Computed values

With HSE06 hybrid DFT, we obtain for a magnesium-for-silicon substitution in 4H-SiC (P63mc, no. 186) (on the quasi-cubic site of Si, net spin 2 μB at charge 0 and 1 μB at charge -1) (remark: the carrier changes its orbital on the way; such barriers missed their lab check, and real ones can be far lower) a Marcus activation energy for hole capture by the defect in charge state -1 of 0.12 eV.
With r2SCAN+rVV10, we obtain for the clean Ru(0001) surface after uptake of 7.9 S atoms/nm² (0.76 nm² cell) (remark: from a provisional projection) a ⟨ICOHP⟩ of intact Ru–Ru back bonds, before modification, surface Ru sites taking up 1 added S of -1.57 eV and a mean ICOHP of the intact Ru–Ru back bonds after modification, for surface Ru bonded to 1 added S of -1.48 eV.
With LAK on r2SCAN geometries, we obtain for an In atom (bonded to 6 O at 2.10 to 2.45 Å) in amorphous In-Ga-Zn oxide (In:Ga:Zn = 3:2:1) (defect-free, quenched sample 2) (remark: such values missed their lab check, which had only other elements; a learned potential made the glass) an indium-115 quadrupolar coupling C_Q of -244 MHz.
With transition-state theory on HSE06-D3(BJ)//r2SCAN+rVV10, we obtain for the reaction O-H* + O-GaMe2* → (O)2GaMe* + CH4 (later ligand exchange; following O-H* + GaMe3 → O-GaMe2* + CH4; the grafted Ga is bonded to one O and one OH of the surface) on hydroxylated wz-ZnO(0001) with 5.6 bridging OH per nm² (1.08 nm² cell) (remark: r2SCAN+rVV10 missed its lab check on barriers; may be largely strain; the polar slab has an unscreened field) a log10 of the rate coefficient in s⁻¹ for the barrier crossing out of an intermediate at 100 °C of -2.2, a log10 of the rate coefficient in s⁻¹ for the barrier crossing out of an intermediate at 200 °C of 0.9, a log10 of the rate coefficient in s⁻¹ for the barrier crossing out of an intermediate at 300 °C of 2.8 and a log10 of the rate coefficient in s⁻¹ for the barrier crossing out of an intermediate at 400 °C of 4.2.
Calculations on a tantalum-for-zinc substitution in ZnInGaO4 (R3m, no. 160) (ordered model, charge +3, no free-carrier scattering, 1e20 defects/cm³, averaged over directions) with PBEsol (partly with r2SCAN force constants) + T-matrix and Boltzmann transport (remark: the same calculation in r2SCAN missed its lab check on dopants that give free carriers; the defect's scattering is probably a little low; the real, disordered material conducts heat much less well) yield a κL (300 K, boundary MFP 20 nm) of 4.25 W m-1 K-1, a κL (300 K, boundary MFP 100 nm) of 6.57 W m-1 K-1 and a κL (300 K, boundary MFP 1000 nm) of 10.6 W m-1 K-1.
Calculations on the aqueous half-reaction [CeF4(H2O)4] + e⁻ ⇌ [CeF4(H2O)4]⁻ with ωB97M-V/SMD//B3LYP-D4 with 12 explicit outer waters (remark: the method's mean absolute error on like measurements is 0.19 V) yield a standard redox potential (vs. SHE) of 0.95 V.
Calculations on a tungsten-for-hafnium substitution in HfZrO4 (P-1, no. 2) (an ordered alloy) with DD-RSH-CAM yield an emission FWHM at 300 K for hole capture in charge state +1 of 0.69 eV.
With rev-vdW-DF2, we obtain for a lone Co adatom on pristine Si(100) (asymmetric dimers, p(2×2) periodicity) (remark: the same calculation in r2SCAN+rVV10 missed its lab check on barriers; the adatom is metastable, as it's lower once it enters or rearranges the surface; it may sink or react before it hops; it lies within the top layers, so is no ordinary adatom; probably depends on the cell's size; assumes that the spin changes freely along the path) a ΔE_hop, second easiest direction of 1.178 eV.
Calculations on a single Ru adatom on one pseudomorphic layer of Rh grown on Ir(111) with r2SCAN+rVV10 (remark: the added element's arrangement is assumed) yield a dTS(ad–Rh), shortest, lowest-barrier hop of 2.39 Å, a zTS − z_top(clean) for the lowest-barrier hop of 1.91 Å, a Bader charge at the transition state of the lowest-barrier hop of 0.25 e and an unsigned Hirshfeld spin moment of the adatom in the transition state for the easiest hop of 2.62 Bohr magnetons.
With ωB97X-D3(BJ), we obtain for gaseous InMe(OEt)⁻ (singlet, anion of: ethoxo(methyl)indium) a distance between the central In atom and a coordinating C atom of 2.294 Å, an In–O interatomic distance of 2.134 Å and a C–In–O interatomic angle of 96 degrees.
With r2SCAN+rVV10, we obtain for the reaction Si-H + HF → Si-F + H2 of one molecule with one Si-H bond in a-SiC:H (42 at.% H, Si40C44H60) (at one 1.49 Å bond picked for a low transition state, with the attacked Si bonded to H at 1.49, C at 1.86, C at 1.90 and C at 1.92 Å, and the leaving H to 1 Si) (remark: this method missed its lab check on reaction energies; the glass is a bond-switching model) a ΔGr (byproduct removed to the gas phase, T = 25 °C, pi = 1 bar for every gas) of -1.49 eV, a ΔGr (byproduct removed to the gas phase, T = 400 °C, pi = 1 bar for every gas) of -1.42 eV and a ΔGr (byproduct removed to the gas phase, T = 900 °C, pi = 1 bar for every gas) of -1.35 eV.
With rev-vdW-DF2, we obtain for the sublimation 2 Al(tmeda)H3(s) → Al2C12H38N4(g) (chain structure, space group P21/c, 4 formula units per primitive cell) (remark: this method missed its lab check on differences between like compounds) a zero-point contribution to ΔH_sub of -7.2 kJ/mol.
With transition-state theory on ωB97M-V//PBE0-D3(BJ), we obtain for the gas-phase reaction Be(OEt)2 → BeH(OEt) + MeCHO (remark: not checked against measurements; the saddle lies below the separated products) a log10 k∞ (s⁻¹) at 200 °C of -7.3, a log10 k∞ (s⁻¹) at 300 °C of -3.6 and a log10 k∞ (s⁻¹) at 400 °C of -1.1.
Calculations on an isolated pair of neutral Cu and In atoms (lowest electronic state found, relative to the separate atoms) with scalar-relativistic MP2 (remark: not checked against measurements) yield a potential energy of interaction with the atoms 1.6 Å apart of 8.950 eV, a potential energy of interaction with the atoms 1.8 Å apart of 2.199 eV, a potential energy of interaction with the atoms 2 Å apart of -0.631 eV and a potential energy of interaction with the atoms 2.2 Å apart of -1.732 eV.
Calculations on a Ge dangling-bond defect (three Si nearest neighbors) near the interface of SiO2 with (001)-oriented relaxed Si0.75Ge0.25 (0.5 Å into the Si0.75Ge0.25 from interface 2, total charge 0, reaction: Ge• + H2 → Ge-H + H) with HSE06 hybrid DFT (remark: one path at one site in one model; the released atom ends up bonded, not free; the reactants have a lower arrangement; this method missed its lab check) yield an activation energy of the forward reaction of 0.28 eV and an EFS − EIS of -0.66 eV.
With r2SCAN+rVV10, we obtain for an adsorbed oxygen atom on freestanding single-layer MoS2 (2H phase) under a biaxial tensile strain of 2% (remark: not checked against measurements) a ΔHf(q = 0) vs O2 gas of -0.61 eV.
With r2SCAN meta-GGA, we obtain for Mo on In's site next to interstitial O in bixbyite In2O3 (Ia-3) (charge +3, C1 symmetry, local vibrational mode: the only one found about its light atoms, mainly a stretch of O-O) (remark: the defect has a further local mode, which wasn't calculated) a normalised kinetic energy distribution (KED) weight in the mode for a neighbouring O atom 1.45 Å away from the defect's O of 0.50, a fraction of the mode's kinetic energy localized on the defect's O atom of 0.48 and a displacement angle θ relative to ⟨110⟩ (defect O) of 9 degrees.
With r2SCAN meta-GGA, we obtain for wurtzite-structure AlN alloyed with Y at 16.7% cation-site occupancy, Y atoms filling entire columns along c (stress-free, Al40Y8N48 cell, single domain) (remark: the same calculation in r2SCAN+rVV10 missed its lab check) a piezoelectric coefficient d33 of 7.2 pm/V, a piezoelectric coefficient d31 of -3.1 pm/V, a piezoelectric coefficient d15 of -3.7 pm/V and a d33,f piezo coefficient of a clamped thin film (c-axis direction) of 5.11 pm/V.
With RPBE, we obtain for LaCu2 (P6/mmm, no. 191) (remark: not checked against measurements) a ballistic conductance per unit area across the (0001) plane of 0.474 ×10¹⁵ S/m², a ballistic conductance per unit area across the (10-10) plane of 0.669 ×10¹⁵ S/m², a ballistic conductance per unit area across the (11-20) plane of 0.694 ×10¹⁵ S/m², a ballistic conductance per unit area across the (10-11) plane of 0.620 ×10¹⁵ S/m² and an orientation-averaged ballistic conductance per unit area of 0.637 ×10¹⁵ S/m².
Calculations on NF3 adsorption on Ge(100)-2×1 with a single H on each atom of every dimer (coverage 0.78 per nm², intact) with HSE06-D3//r2SCAN+rVV10 (remark: not checked against measurements; at best metastable, as a reacted form is lower in r2SCAN+rVV10) yield an adsorbate binding energy Eb (more negative = stronger binding) of -0.12 eV.
With LC-ωPBE-D3(BJ)/SMD//B3LYP-D4 with no outer waters and a literature proton hydration energy, we obtain for the aqueous equilibrium [WO(OH)3(H2O)2] ⇌ [WO(OH)4(H2O)]⁻ + H⁺ (remark: the same calculation in ωB97M-V/SMD missed its lab check; the method's mean absolute error on like measurements is 4.1 log units) an ionisation constant pKa at 25 °C of 4.6.
Calculations on the gas-phase dissociative ionization e⁻ + ReO3(OMe) → ReO3 + OCH3⁺ (rearranged) + 2 e⁻ with r2SCAN-D4//ωB97X-D3(BJ) (remark: not checked against measurements) yield a reaction threshold energy from thermochemistry at 0 K of 11.67 eV.
Calculations on the addition MoO2Cl2(g) + BCl3(g) → MoO(BCl2O)Cl3(g) with r2SCAN-D4//ωB97X-D3(BJ) (remark: not checked against measurements; part of the path wasn't followed, so the barrier may be higher) yield an enthalpy barrier at 298 K for the singlet channel relative to the free reactants of -5.8 kJ/mol.
With r2SCAN+rVV10, we obtain for m-phase HfO2 (P21/c) containing aluminum at 3.12% and tantalum at 3.12% of all cations (stress-free, one quasi-random Hf30AlTaO64 cell) a mean BEC of Al of 3.49 e, a mean BEC of Hf of 5.13 e, a mean BEC of Ta of 6.14 e and a mean BEC of O of -2.56 e.
Calculations on an O dangling bond (backed by one Si) near the interface of SiO2 on Si(001) (3.8 Å into the amorphous SiO2 from interface 1, total charge 0, reaction: O-H + H′2 → O-H′ + HH′) with r2SCAN + transition-state theory with a kT/h prefactor (remark: one path at one site in one model; the reactants have a lower arrangement; the same calculation in HSE06 missed its lab check) yield a common logarithm of the forward rate coefficient in s⁻¹, with zero-point correction, at 125 °C of -20.9 and a common logarithm of the forward rate coefficient in s⁻¹, with zero-point correction, at 400 °C of -6.9.
Calculations on 2H-stacked MoSe2 (P63/mmc) in which niobium substitutes for 4.17% of the molybdenum atoms (impurity density 6.7×10²⁰ cm⁻³) (bulk layered crystal, periodic array of neutral dopants, at the undoped r2SCAN+rVV10 lattice, site symmetry -6m2) with r2SCAN+rVV10 (remark: not checked against measurements) yield an average first-shell distance around niobium of 2.567 Å, a shift of Nb away from its nominal lattice site of 0.00 Å and an average bond length of the replaced host atom before doping of 2.530 Å.
Calculations on a tin-for-tellurium substitution in 2H-MoTe2 with HSE06 hybrid DFT yield a (0/−) thermodynamic transition level above the valence band edge of 0.69 eV and a (0/−) thermodynamic transition level below the conduction band edge of 0.52 eV.
Calculations on the reaction CF3C2H4SH → C3H4F3S* + H* (by C-H scission) on clean Cu(111) surface (0.88 nm² cell) with r2SCAN+rVV10 (remark: not checked against measurements) yield an E(adsorbed products) − E(separated reactants), with the surface annealed of -0.48 eV.
Calculations on a 3-atom In cluster on bare MgO(100) (lowest form found, unreacted with the surface) with r2SCAN+rVV10 (remark: this method missed its lab check) yield an energy per atom to break the cluster up completely into isolated adatoms on the surface of 0.77 eV, an energy to remove one atom from the cluster as an isolated adatom of 1.06 eV and an E_bind per atom, free-atom reference (positive = stable) of 1.66 eV.
Calculations on adsorbed NH3 on Mo(110) with preadsorbed O at 8.0 atoms/nm² (1.12 nm² cell) with optB88-vdW//rev-vdW-DF2 (remark: the same calculation in rev-vdW-DF2 missed its lab check on clean surfaces) yield an adsorption energy ΔE_ads (exothermic negative) of -1.19 eV and a shift in adsorption energy vs. the clean surface (positive if weaker) of -0.07 eV.
With ωB97M-V//ωB97X-D3(BJ), we obtain for the unimolecular decomposition of CF3CH2CH3(g) to CH3CH2CF2(g) and F(g) (parent molecule: 1,1,1-trifluoropropane) (remark: not checked against measurements) a bond strength (BDE, 0 K) of 5.49 eV.
With rev-vdW-DF2, we obtain for SiH2CH3* → SiHCH3* + H* on the Si-terminated NbSi2(10-12) surface (remark: this method missed its lab check; further bonds break past the saddle) a forward activation barrier from the adsorbed reactant of 0.06 eV.